First-principles data

PBEsol gives V15Bi in Fm-3 a density of 7.37 g/cm³ and a states at Fermi level of 1.08 per eV per atom. r2SCAN gives GdYTi3N5 in R3m a density of 6.73 g/cm³, an energy above competing phases of 119 meV/atom, a cohesive energy of 6.41 eV/atom and a states at Fermi level of 0.34 per eV per atom. r2SCAN+rVV10 predicts that CsAgBr3 in I4/mmm has a density of 5.13 g/cm³, an energy above competing phases of -36 meV/atom, a cohesive energy of 2.78 eV/atom and a states at Fermi level of 0.22 per eV per atom. r2SCAN predicts that HfZn3 in No. 221 has a density of 9.74 g/cm³, a cohesive energy of 2.91 eV/atom and a states at Fermi level of 0.57 per eV per atom. r2SCAN predicts that YNiAs in P63/mmc has a density of 6.79 g/cm³, an energy above competing phases of 39 meV/atom, a cohesive energy of 5.05 eV/atom and a states at Fermi level of 0.39 per eV per atom. PBE gives B3HO5 in No. 4 a density of 2.99 g/cm³ and a cohesive energy of 6.12 eV/atom. r2SCAN+rVV10 predicts that Cr2CH2 in No. 164 has a density of 5.31 g/cm³, a cohesive energy of 4.03 eV/atom and a states at Fermi level of 0.372 per eV per atom. rev-vdW-DF2 predicts that vacancy-ordered double perovskite rubidium hexabromotellurate in No. 225 has a density of 4.17 g/cm³ and an energy above competing phases of -80 meV/atom. rev-vdW-DF2 gives I2PdSe6 in No. 2 a density of 5.48 g/cm³ and an energy above competing phases of 31 meV/atom. r2SCAN predicts that Ag3CsK2Sb2 in No. 166 has a density of 4.92 g/cm³, an energy above competing phases of -18 meV/atom and a cohesive energy of 2.46 eV/atom. r2SCAN+rVV10 gives I4K2Sr in No. 74 a density of 3.21 g/cm³ and a cohesive energy of 3.12 eV/atom. r2SCAN gives CaGeMg4Sb2 in No. 166 a density of 3.64 g/cm³, an energy above competing phases of 6 meV/atom and a cohesive energy of 2.92 eV/atom.